| Formula | Space group | System | Functional | Remark | Surface energy per unit area [J/m^2] | experiment |
|---|---|---|---|---|---|---|
| BaMgAg | I4/mmm | (100) surface, 11.8 Å film | LDA | doubtful: it includes the strain energy of another functional's geometry | 0.67 | - |
| V3Mo | Cmcm | (110)-oriented surface, 14.6 Å thick film | HSEsol | doubtful: it includes the strain energy of another functional's geometry | 3.16 | - |
| Zr4NiBi2 | I4/mcm | (101)-oriented surface, 4.6 Å thick film | r²SCAN | - | 1.25 | - |
| Ti2Ge | I4/mmm | (001) surface, 14.3 Å film | LDA (VWN) | doubtful: it includes the strain energy of another functional's geometry | 1.75 | - |
| Nb2W8Mo | C2/m | (001)-oriented surface, 6.8 Å thick film | HSE06 | doubtful: it includes the strain energy of another functional's geometry | 3.95 | - |
| zirconium(IV) selenide (ZrSe2) | Pca21 | (100)-oriented surface, 13.3 Å thick film | GGA-PBEsol | - | 0.85 | - |
| Ca4InSb | P4/mmm | (101)-oriented surface, 12.9 Å thick film | MS-PBEl | doubtful: it includes the strain energy of another functional's geometry | 0.41 | - |
| Ru3Rh3Co | R3m | (11-20) surface, 6.6 Å film | SOGGA | doubtful: it includes the strain energy of another functional's geometry | 3.14 | - |
| La2PdCuGe2 | P-6m2 | (11-20) surface, 6.4 Å film | LDA | doubtful: it includes the strain energy of another functional's geometry | 1.41 | - |
| BeAg2SnS4 | I-4 | (100)-oriented surface, 14.1 Å thick film | PET-MAD-S 1.6 (machine-learned potential) | - | 0.78 | - |
| Pd7SnGe2 | I4/mmm | (100)-oriented surface, 4.0 Å thick film | HSE06 | doubtful: it includes the strain energy of another functional's geometry | 1.25 | - |
| Ta5Ru | P4/mmm | (110)-oriented surface, 11.3 Å thick film | r²SCAN | - | 2.76 | - |
| Ti2VMoC4 | R3m | (11-20)-oriented surface, 4.5 Å thick film | r²SCAN | - | 3.39 | - |
| WCo3 | I4/mmm | (100) surface, 7.1 Å film | MACE-MPA-0 (machine-learned potential) | - | 2.98 | - |
| W2Pt3Pd | Pmm2 | (110)-oriented surface, 9.0 Å thick film | mBEEF | doubtful: it includes the strain energy of another functional's geometry | 2.12 | - |
| RuIr3 | P4/mmm | (110) surface, 5.7 Å film | mBEEF | doubtful: it includes the strain energy of another functional's geometry | 3.28 | - |
| MoPt2 | Immm | (100)-oriented surface, 5.5 Å thick film | MEAM (force field) | - | 2.54 | - |
| Rh5Cu | P4/mmm | (110)-oriented surface, 7.6 Å thick film | r²SCAN | - | 2.55 | - |
| In3GaAl2N6 | C2 | (100)-oriented surface, 5.0 Å thick film | PET-OMat-S+D3(BJ) (machine-learned potential) | - | 2.06 | - |
| calcia (CaO) | P63/mmc | (0001)-oriented surface, 9.5 Å thick film | r²SCAN | - | 0.70 | CaO (Fm-3m): mean surface energy = 1.31 J/m² (heat of solution) |
| Pt4CuGa | C2/m | (100)-oriented surface, 22.0 Å thick film | optPBE-vdW | doubtful: it includes the strain energy of another functional's geometry | 1.69 | - |
| TiNb2Ru3 | P4/mmm | (110) surface, 10.7 Å film | r2SCAN+SOC | doubtful: it includes the strain energy of another functional's geometry | 2.37 | - |
| TaWMo3 | Cm | (010)-oriented surface, 6.7 Å thick film | GGA-PBEsol | - | 3.29 | - |
| Ti3Cu4Ge2 | P-62m | (10-10)-oriented surface, 5.3 Å thick film | GGA-PBEsol | - | 2.22 | - |
| TaCoNi2 | I-4m2 | (100) surface, 7.2 Å film | r²SCAN | - | 3.06 | - |
| Ti3MoSi4 | Cmc21 | (110)-oriented surface, 11.7 Å thick film | HSE06 | doubtful: it includes the strain energy of another functional's geometry | 2.21 | - |
| PdNi3 | R-3m | (11-20)-oriented surface, 3.9 Å thick film | PET-OMat-S (machine-learned potential) | - | 1.96 | - |
| Ni2Cu13 | P-1 | (010)-oriented surface, 10.7 Å thick film | vdW-DF2 | doubtful: it includes the strain energy of another functional's geometry | 1.35 | - |
| RhPd8 | I4/mmm | (110)-oriented surface, 5.8 Å thick film | r²SCAN | - | 1.71 | - |
| HfTi3C2N2 | P4mm | (110)-oriented surface, 8.7 Å thick film | HISS | doubtful: it includes the strain energy of another functional's geometry | 1.41 | - |
| LiSbS | P21/m | (010) surface, 6.5 Å film | GGA-PBEsol | doubtful: the cells may differ in a second way, such as a distortion that only some of them made, so their differences needn't come from the stated change | 0.53 | - |
| LiBaBi | P4/nmm | (100) surface, 12.4 Å film | GGA-PBEsol | - | 0.61 | - |